First-principles data

When Nb2TiGe2 (P4/mbm, No. 127) is calculated with DFT (PBEsol), the ΔEf is -0.62 eV per atom.
When NiFeLa2Ge4 (Amm2, No. 38) is calculated with DFT (PBEsol), the DOS near EF (about ±0.4 eV) is 0.731 states/eV per atom, the spin polarisation in the vicinity of the Fermi level is -23.62 % and the maximum local spin moment is 0.792 μB.
We ran DFT (PBEsol) on a film with its surfaces parallel to the (111) planes of Ni6Pd2N (about 8 Å thick (on the ordered crystal's own axes), with Co for the outermost Ni) and found that its calculated energy gap is 0.00 eV.
When GaNaSi (P63/mmc, No. 194) is calculated with DFT (PBEsol), the C33 is 35.75 GPa, the C44 is 11.24 GPa, the ν (Hill average) is 0.222, the isotropic aggregate VP is 4.977 km/s, the isotropic aggregate VS is 2.976 km/s and the Debye temperature ΘD from the average sound velocity is 348.1 K.
When a Cd substitutional on Co (Cd_Co) (site 1 of 2) in Co3YO6 (C2/m, No. 12) (1 in 9) is calculated with r2SCAN+rVV10, the calculated HOMO-LUMO gap is 0.051 eV.
When an Al substitutional on Ta (Al_Ta) (site 1 of 2) in 4Hb-TaS2 (1 in 12) is calculated with rVV10, the DOS near EF (about ±0.4 eV) is 0.512 states/eV per atom.
We ran HSEsol on a neutral H interstitial in RbMnP (P4/nmm) (24-atom cell) (remark: doubtful: the result may owe much to the strain of another method's geometry) and found that its net μ_spin per cell is 27.11 μB and its maximum local spin moment is 3.347 μB.
When the (100) surface of MgLa2Y (I-4m2) (4.9 Å film) is calculated with DFT (PBEsol), the electron work function is 2.83 eV.
We ran BEEF-vdW on the (010) facet of MoTi3C4 (C2/m, No. 12) (7.6 Å film) (remark: doubtful: it includes the strain energy of another functional's geometry) and found that its surface energy γ is 3.25 J m-2.
We ran HSE06 hybrid DFT on a Bi substitutional on Sn (Bi_Sn) in Sn2MnBa3O9 (P-3m1, No. 164) (1 in 4) (remark: doubtful: it includes the strain energy of another functional's geometry) and found that its ΔE_sub is 2.71 eV.
We ran r2SCAN meta-GGA on a Sc substitutional on Hf (Sc_Hf) in HfBa2Te4 (P21/m, No. 11) (1 in 4) (remark: doubtful) and found that its ΔE_sub is -0.01 eV.
When an In substitutional on Ga (In_Ga) in Ga2S2Te (I41md, No. 109) (1 in 12) is calculated with HSE06 hybrid DFT, the calculated largest eigenvalue gap in the neighborhood of the Fermi level is 2.982 eV and the calculated HOMO-LUMO gap is 2.982 eV.
We ran PET-MAD-S 1.6+D3(BJ) (machine-learned potential) on LiBi3O4At2 (Amm2) and found that its compression modulus is 49 GPa.
We ran DFT (PBEsol) on a Sn substitutional on As (Sn_As) (site 1 of 3) in Cu3AuBa2As4 (C222, No. 21) (1 in 12) and found that its ΔE_sub is 0.36 eV.
We ran MGGAC on the (110) facet of PdZrHfMg (P4mm, No. 99) (6.9 Å film) and found that its electron work function is 3.88 eV.
When the (010) surface of RuCoNi (Pmm2) (5.3 Å film) is calculated with vdW-DF-cx, the DOS near EF (about ±0.2 eV) is 1.628 states/eV per atom, the spin polarisation in the vicinity of the Fermi level is -30.83 % and the maximum local spin moment is 1.508 μB.
We ran r2SCAN meta-GGA on GaPbF5 (C2/c, No. 15) (remark: doubtful: it relaxed to a cell whose proportions differ from the given one's by over 8%) and found that its atomic volume is 15.1 Å^3/atom.
When ordered Cd0.8Zn0.2S (R3m, No. 160) is calculated with HISS, the calculated energy gap is 2.66 eV.
When Cu substituting for Co (8-fold site) in Co5Si3 (P63/mcm) (1 in 20) is calculated with HSE06 hybrid DFT (remark: doubtful: the cells may be in different spin or electronic states, so their differences needn't come from the stated change), the DOS near EF (about ±0.4 eV) is 0.153 states/eV per atom, the spin polarisation in the vicinity of the Fermi level is 15.74 %, the net μ_spin per cell is 18.05 μB and the maximum local spin moment is 1.487 μB.
We ran r2SCAN+rVV10 on a neutral Co antisite on the B site (Co_B) (site 2 of 2) in Co4ScMgB4 (P4/mmm, No. 123) (40-atom cell, from the pure elements) and found that its defect formation energy is 2.72 eV.
We ran WC on a (110) film of InSb (about 8 Å thick) and found that its electron work function is 4.67 eV.
We ran r2SCAN meta-GGA on a Ni substitutional on Ir (Ni_Ir) in IrNb (P4/mmm, No. 123) (1 in 16) and found that its DOS near EF (about ±0.4 eV) is 0.795 states/eV per atom.
When Nb4ZnSi (P4/mcc) is calculated with r2SCAN+SOC, the calculated energy gap is 0.00 eV.
When the (001) surface of Ca2Pd6Ga (C2/m) (17.6 Å film) is calculated with r2SCAN meta-GGA, the ⟨dNN⟩ is 2.589 Å, the extent of the slab's atomic coordinates along the surface normal is 15.49 Å and the shortest interatomic distance d_min is 2.457 Å.